{"compound": "AlOY₃", "space_group": "Pm-3m", "method": "HSE12s", "calculated band gap [eV]": 0.00}
{"compound": "Al₅N₂P₃", "space_group": "Imm2", "system": "at the lattice parameters of Al₅N₂As₃", "method": "GW (G0W0 from r2SCAN)", "calculated band gap [eV]": 1.20}